compound, symmetry, theory, result
dicobalt germanide, P4/nmm, HSE06, density of states within about 0.4 eV of the Fermi level 0.257 states/eV per atom; spin polarisation near the Fermi level 12.40 %; largest spin moment on one atom 2.073 μB
ordered Sc3Ga0.5Al0.5, Amm2, PBEsol, density of states within about 0.4 eV of the Fermi level 1.332 states/eV per atom